Simulation summary

Crystal	Symmetry	System	Method	Remark	Result
amorphous SiO2 with 4.1 F per nm²	-	Cl atom (bonded to Al; one of 3 alike) of intact adsorbed AlCl3, coverage 0.69 per nm²	PBEsol ΔSCF on r2SCAN+rVV10 geometries	its lab check passed, but had no case like this; one small patch, and a learned potential made the glass; the surface is metastable, as it has a lower form	core-level Cl 2p3/2 binding energy (from the vacuum level of the adsorbate-free surface, calibrated to one measured line) 204.75 eV
adsorbed MoBr<sub>4</sub> on the silicon-terminated (110) surface of Mo<sub>3</sub>Si already bearing 3.7 N(CH<sub>3</sub>)<sub>2</sub> per square nanometer	-	slab cell with a surface area of 1.35 nm²	optB88-vdW//rev-vdW-DF2	the same calculation in rev-vdW-DF2 missed its lab check on clean surfaces; the layer rearranges into a higher form than its reference, and a lower one may exist; the search may have missed a lower arrangement of the layer	adsorption energy (negative if bound) -2.14 eV
amorphous In-Ga-Zn oxide (In:Ga:Zn = 2:1:1)	-	In atom (bonded to 6 O; to 7 O without the defect; 2.25 Å from the defect) at an O vacancy (charge 0; the missing O was bonded to 3 In and 1 Zn; nearest metals In at 1.8 Å, Zn at 2.1 Å, In at 2.3 Å, In at 2.3 Å and Ga at 3.3 Å)	r²SCAN	not checked against measurements; a learned potential made the glass; with the core hole its sign may differ	initial-state In 1s binding-energy shift (relative to its element's mean in the defect-free film) 0.05 eV; initial-state In 1s binding-energy shift (relative to the same atom without the defect) 0.42 eV
Sb-for-Si substitution at the (103)[010] symmetric tilt grain boundary in MoSi<sub>2</sub> with the C11b structure	-	solute coverage of one atom per 0.99 nm²	RPBE	not checked against measurements	segregation energy from a substitutional site in bulk MoSi2 (negative if bound) (most stable site) -0.09 eV
alpha-Al2O3	R-3c	Hf on Al's site next to interstitial H, charge +1, spin 1/2, about C1 symmetry, nucleus: Al with 6 O at 1.89 to 1.93 Å and 1 H at 1.93 Å, 1.93 Å from the atom with the most spin	HSE	this charge is never the stable one; the isotropic part lacks core polarization	isotropic ²⁷Al hyperfine coupling a -17.9 MHz; axial ²⁷Al hyperfine coupling b (A∥ = a + 2b) 0.78 MHz
MgZnO<sub>2</sub> (Pmc2₁) with 6.25% Mo substitution for Mg (1.3×10²¹ cm⁻³)	-	ordered alloy, periodic array of neutral dopants, at the undoped r2SCAN lattice, site symmetry 1, no spin-orbit coupling	HSE06 on r2SCAN geometries	not checked against measurements; another form is close in energy, and other methods may prefer it	dopant scattering potential for electrons (rms matrix element times cell volume, between states 0.74 Å⁻¹ apart and 1.26 eV from the band edge) 93 eV Å³
hafnium diboride (HfB<sub>2</sub>)	P6/mmm	oxygen trapped by the boron vacancy, O coordinated by 1 B	RPBE on rescaled r2SCAN geometries	not checked against measurements	binding energy of interstitial O to the vacancy (positive if they attract, without zero-point energy) 2.85 eV; binding energy of interstitial O to the vacancy (positive if they attract, with zero-point energy from r2SCAN) 2.89 eV
rutile germanium dioxide	-	Tc on the Ge site, charge +2, spin 1/2, about D2h symmetry, nucleus: O with 1 Tc at 1.88 Å and 2 Ge at 1.96 Å, 1.88 Å from the atom with the most spin, mean of 2 alike	r2SCAN on HSE06 geometries	-	quadrupole coupling eQVzz/h of ¹⁷O 3.72 MHz; net spin on the atom (in its Voronoi cell) -0.012 electrons
vanadium nitride (VN)	P-6m2	Li diffusing by the vacancy mechanism, at a V lattice site with a paired V vacancy, rich limits bounded by the pure elements or by spontaneously forming vacancies, no competing compounds included	optB86b-vdW on r2SCAN geometries	the same calculation in r2SCAN missed its lab check; a structure wasn't relaxed in its final electronic state; diffusion in real samples may be far faster	activation energy of diffusion with equilibrium vacancies (V-rich) 6.38 eV; activation energy of diffusion with equilibrium vacancies (N-rich) 3.65 eV
Cu(111) (clean surface)	-	N atom (bonded to 2 C and Zr; N-C 1.45 Å, N-Zr 2.08 Å) of intact adsorbed Zr(NMe2)4, at a coverage of 0.67/nm²	r2SCAN ΔSCF on r2SCAN+rVV10 geometries	its lab check passed, but had no case like this; the hole is probably overscreened in this small cell; a charge-transfer final state, so the main line may lie higher	core-level N 1s binding energy (from the Fermi level, calibrated to one measured line) 397.97 eV
F/Si(100) at a coverage of 13.5 atoms/nm² (starting from the clean p(2×2) buckled-dimer surface)	-	one impact of a neutral 15 eV Ar atom, incident along the normal, aimed at a point 0.1 Å from the highest atom, which is F, on a line that passes 0.10 Å from F 1.0 Å above the top and 1.01 Å from Si 0.2 Å below the top, slab at 0 K	r2SCAN molecular dynamics	not checked against measurements; the total energy wasn't well conserved; one trajectory, not a mean	kinetic energy of the reflected Ar 0.59 eV; share of its energy that the reflected Ar keeps 3.9 %
interstitial H in amorphous In-Ga-Zn oxide (In:Ga:Zn = 2:1:2)	-	-	DD-PBE0 + transition-state theory with r2SCAN prefactors	a learned potential made the glass; the activation energy is too high, to judge by measurements	standard deviation over samples of the activation energy of the defect's diffusivity (charge +1, 100 to 400 °C) 0.18 eV
Ge(100)-(2×1):Cl with one Cl per dimer Ge atom	-	one impact of a neutral 25 eV Ar atom, θ = 0°, impact point 0.1 Å from the uppermost Ge atom, impact parameter 0.70 Å to an Cl at +2.0 Å and 0.10 Å to an Ge at 0 Å relative to the top, T<sub>s</sub> = 0 K, depth positive below the highest host atom, negative above	r2SCAN molecular dynamics	one trajectory, not a mean	gain in potential energy (at 293.6 fs) 14.38 eV; gain in potential energy (at 461.6 fs) 12.14 eV
clean cubic TaN(100) in a distorted geometry	-	surface Ta atom (bonded to 5 N, and to N of the adsorbate; level with the adsorbate-free surface's top heavy atom) beside adsorbed atomic N, at a coverage of 0.65/nm²	RPBE ΔSCF on r2SCAN+rVV10 geometries	its lab check passed, but had no case like this; the thin slab distorts; the surface is metastable, as it has a lower form; the slab is probably too thin, so it may be 0.4 eV off; a bond of the surface opens	core-level Ta 4f7/2 binding-energy shift (relative to the substrate's own line) -1.02 eV
amorphous 1:1:4 indium-gallium-zinc oxide	-	O atom (bonded to 1 In and 3 Zn; 3.09 Å from the defect) at an O vacancy (charge 0; the missing O was bonded to 1 In and 3 Zn; nearest metals Zn at 1.5 Å, Zn at 1.6 Å, Zn at 1.6 Å, In at 2.4 Å and Zn at 3.6 Å)	r²SCAN	not checked against measurements; a learned potential made the glass; with the core hole its sign may differ	initial-state O 1s binding-energy shift (relative to its element's mean in the defect-free film) 0.00 eV; initial-state O 1s binding-energy shift (relative to the same atom without the defect) -0.16 eV
gallium phosphide (GaP)	-	As on the Ga site, spin state with total moment 0 μB for defect charge +2 and 1 μB for defect charge +1	HSE06 + one-dimensional multiphonon theory	the same atoms are lower as another defect; other routes probably dominate; depends on where the coupling is taken; such values missed their lab check badly, and real capture can be far faster	direct multiphonon capture cross-section at 300 K (hole capture at charge +1) 6.6e-22 cm²; direct multiphonon capture cross-section at 150 K (hole capture at charge +1) 2e-23 cm²; direct multiphonon capture cross-section at 450 K (hole capture at charge +1) 7.3e-21 cm²; direct multiphonon capture coefficient at 300 K (hole capture at charge +1) 9.5e-15 cm³/s; activation energy of the capture cross-section near 300 K (hole capture at charge +1) 0.15 eV
HfO<sub>2</sub> (Pbcn, SG 60) with tin at 6.25% of cation sites	-	epitaxially strained to the (001) plane of the polar phase at -2% biaxial strain, in its own lowest-energy orientation, single Hf<sub>30</sub>Sn<sub>2</sub>O<sub>64</sub> SQS	r2SCAN+rVV10	not checked against measurements	shortest edge of the pseudocubic cell 4.915 Å; middle edge of the pseudocubic cell 5.130 Å; longest edge of the pseudocubic cell 5.721 Å
reaction Ni(tmeda)* → Ni(CH3N(CH3)CH2CHN(CH3)CH3)* + H* on Ni/Si-terminated NiSi(010) (axes b < a < c)	-	tmeda: tetramethylethylenediamine	RPBE//rev-vdW-DF2	the barrier may be too low, as DFT didn't follow the whole path; the barrier may be far too high, as the path may not begin at the reactant's lowest pose	activation barrier from the adsorbed reactant 0.94 eV
gaseous Si(OMe)3(Me-amd)⁺	-	doublet, cation of: (N,N'-dimethylacetamidinato)trimethoxysilane	ωB97X-D3(BJ)	-	smallest O-Si-O angle 109 degrees; largest O-Si-O angle 117 degrees
amorphous ternary oxide containing indium and zinc in a mole ratio of 2 to 1	-	O atom (bonded to 4 In; 2.59 Å from the defect) at an O vacancy with one H 4.4 Å away (charge -1; as H on metal; the missing O was bonded to 2 In and 2 Zn; the metals nearest to the vacant site are In at 1.8 Å, In at 2.0 Å, Zn at 2.2 Å, Zn at 3.2 Å and In at 3.5 Å)	HSE06 on r2SCAN geometries	such values missed their lab check; a learned potential made the glass; the structure isn't a minimum in HSE06; it may ionize in a larger cell; metals trap two of the electrons, and in HSE06 such forms are almost never as stable as charge +1	quadrupole coupling C_Q of ¹⁷O -1.41 MHz
Si dangling bond (backed by three Si) with added OH near the interface of SiO2 on Si0.75Ge0.25(001) strained to Si	-	within Si<sub>0.75</sub>Ge<sub>0.25</sub>, 0.8 Å from interface no. 2	r²SCAN	one site in one model; its depth differs with its charge; this method missed its lab check	O-H bond length (charge state 0) 0.964 Å; harmonic O-H stretch wavenumber (charge state 0) 3776 cm-1; anharmonic O-H stretch wavenumber (charge state 0) 3603 cm-1; harmonic O-D stretch wavenumber (charge state 0) 2749 cm-1; anharmonic O-D stretch wavenumber (charge state 0) 2657 cm-1
reaction AlH3(N(CH3)3)* → AlH2(N(CH3)3)* + H* on Al-terminated Al3Ti(110) precovered with 7.1 CH3 per nm²	-	slab cell with a surface area of 1.4 nm²	r2SCAN+rVV10//rev-vdW-DF2	the same calculation in rev-vdW-DF2 missed its lab check on clean surfaces' barriers; the layer has a lower arrangement that the search missed; the layer rearranges into a higher form than its reference, and a lower one may exist; the search may have missed a lower arrangement of the layer; the layer is metastable	energy of the transition state relative to the gas-phase reactant -0.79 eV; energy of the transition state less that on the clean surface, both relative to the gas 0.82 eV
indium phosphide (InP)	-	Cr at an interstitial site, most stable configuration on the diffusion path	HSE	the same calculation in r2SCAN missed its lab check	relaxation volume (charge +1, Fermi level at the valence band top) 11.5 Å³; relaxation volume (charge +1, Fermi level at the conduction band bottom) 25.7 Å³
MgCl<sub>2</sub> bilayer with antiparallel layers shifting laterally from AbC AcB to AbC BaC stacking order	-	anion positions in capital letters, lowest atomic plane first	optB86b-vdW	not checked against measurements	lattice constant (fixed at the lone layer's) 3.626 Å; change in the electrostatic potential step (vacuum above minus below) 17.9 mV; switchable 2D polarization (half the magnitude of the change in the vertical dipole per area) 0.079 pC/m; peak interlayer shear stress 210 MPa; 2D elastic constant C11 of one layer 41.9 N/m; 2D elastic constant C12 of one layer 9.6 N/m
amorphous Ga-Zn oxide (Ga:Zn = 2:1)	-	Ga atom (bonded to 4 O; 3.08 Å from the defect) at interstitial H (charge -1; as H on metal; nearest metals Ga at 1.6 Å, Ga at 2.7 Å, Zn at 3.0 Å, Zn at 3.0 Å and Ga at 3.1 Å)	HSE06 on r2SCAN geometries	such values missed their lab check; a learned potential made the glass; usually not the lowest form at this charge	quadrupole coupling C_Q of ⁷¹Ga -20.9 MHz
gaseous FeCpCl(CO)	-	name: carbonylchloro(cyclopentadienyl)iron	binary-encounter-Bethe (BEB) theory on G0W0 levels//ωB97X-D3(BJ)	not checked against measurements; a ground state's spin is unsure	electron-impact ionization rate coefficient (Maxwellian electrons, kT = 2 eV) 6.7e-16 m³/s; electron-impact ionization rate coefficient (Maxwellian electrons, kT = 3 eV) 4.8e-15 m³/s; electron-impact ionization rate coefficient (Maxwellian electrons, kT = 5 eV) 2.8e-14 m³/s; electron-impact ionization rate coefficient (Maxwellian electrons, kT = 10 eV) 1.4e-13 m³/s
zinc-blende GaAs	F-43m	Sn on As's site	HSE	a charge may not be stable; not checked against measurements	zero phonon line (electron capture at charge 0) 1.04 eV; relaxation energy (electron capture at charge 0) 0.26 eV; mean phonon energy (electron capture at charge 0) 27 meV; lower bound on the Huang Rhys factor (electron capture at charge 0) 9.4; classical barrier to nonradiative capture (electron capture at charge 0) 0.61 eV; emission peak if radiative (electron capture at charge 0) 0.79 eV
RuOF<sub>4</sub>* + Si* → RuOF<sub>3</sub>* + SiF* over Ru(0001) at an Si precoverage of 11.8 per nm²	-	slab cell with a surface area of 1.02 nm²	harmonic transition-state theory on r2SCAN+rVV10//rev-vdW-DF2	the same calculation in rev-vdW-DF2 missed its lab check on clean surfaces' barriers; the surface itself rearranges; an adsorbed state may be short-lived; it may split as it lands; the layer has a lower arrangement that the search missed; the barrier may be too high, as the path starts above the reactants' lowest state; the layer rearranges into a higher form than its reference, and a lower one may exist; only an estimate, as no saddle converged; may be too fast, as any rise to the separated fragments isn't counted	log10 of the forward rate constant in s⁻¹ (200 °C, per site at unit coverages) -5.2; log10 of the forward rate constant in s⁻¹ (300 °C, per site at unit coverages) -2.0; log10 of the forward rate constant in s⁻¹ (400 °C, per site at unit coverages) 0.2
gaseous BO(OH)	-	name: hydroxooxoboron	binary-encounter-Bethe (BEB) theory on G0W0 levels//ωB97X-D3(BJ)	not checked against measurements	total electron-impact ionization cross section at 15 eV 0.247 Å²; total electron-impact ionization cross section at 20 eV 1.15 Å²; total electron-impact ionization cross section at 30 eV 2.69 Å²; total electron-impact ionization cross section at 50 eV 4.25 Å²; total electron-impact ionization cross section at 70 eV 4.79 Å²; total electron-impact ionization cross section at 100 eV 4.93 Å²
P42/nmc-phase HfO<sub>2</sub> with 3.12% La and 3.12% Y cation substitution, compensated by vacancies on 1.56% of the O sites	-	zero external stress, random alloy modelled by one Hf<sub>30</sub>LaYO<sub>63</sub> SQS	r2SCAN+rVV10	the tetragonal cell is distorted, and is tetragonal only on average	mean Born effective charge of La 4.20 e; mean Born effective charge of Hf 5.21 e; mean Born effective charge of Y 3.98 e; mean Born effective charge of O -2.61 e
a shorted capacitor of polar (Pca21) Hf0.5Zr0.5O2 (001) between Ti-ended TiN(111) electrodes	-	8 cation planes thick, ordered alloy, rock-salt TiN strained to fit the film, abrupt single-domain model, polarization counted from cubic fluorite, with 1/2 O added and 1/2 H added for each outermost cation at its top interface, polarized away from the top interface	r2SCAN+rVV10	not checked against measurements; the film became distorted at an interface	out-of-plane electric field in the film (negative if it opposes the polarization) -2.4 MV/cm
near-interface Si dangling bond with three C neighbours in SiO<sub>2</sub> on the polar 4H-SiC surfaces	-	0.8 Å into the 4H-SiC from interface 1, the Si face, (0001), of 4H-SiC against SiO2, total charge 0, reaction: Si• + H2S → Si-SH + H	HISS	one path at one site in one model; not checked against measurements	reaction energy (final less initial state) 1.59 eV